DFT results

r2SCAN's harmonic phonons predicts that Ba₃PO₂N₂H (C2/c, No. 15) has a zero-point shift of the gap at a fixed lattice, with r2SCAN's phonons of -401 meV and a shift of the gap at 300 K at a fixed lattice, with r2SCAN's phonons of -567 meV.

r2SCAN gives Ti2TlC (P63/mmc) a formation energy of -0.69 eV/atom.